r2SCAN+D3(BJ) gives monoclinic BClBrI (space group No. 11) (at 3 GPa) a lowest optical phonon at the zone centre (negative if imaginary) of 40.12 cm⁻¹.